Computed values

When a free-standing wurtzite (P6_3mc) GaN(10-10) slab with 6 cation layers (bare 2×1 supercell of 33 Å² with 1 Al substituting for Ga, dopants at mid-film) is calculated with r2SCAN+rVV10 (remark: not checked against measurements), the effective coordination number averaged over Al sites is 4.0, the average bond length around aluminum is 1.892 Å, the average atoms-in-molecules (AIM) charge on aluminum is 2.41 e and the average bond vector change in regions remote from the dopants is 0.00 Å.
We ran r2SCAN+rVV10 on a free-standing (101) film of 6 cation layers cut from anatase (I41/amd) TiO2 (2×1 cell, bare, doped with 1 Al for Ti and 1 interstitial H per 39 Å² cell, dopants in the middle layers) (remark: not checked against measurements) and found that its effective coordination number averaged over Al sites is 5.9, its average bond length around aluminum is 1.896 Å, its average atoms-in-molecules (AIM) charge on aluminum is 2.53 e, its nearest Al–H separation is 2.28 Å and its average bond vector change in regions remote from the dopants is 0.01 Å.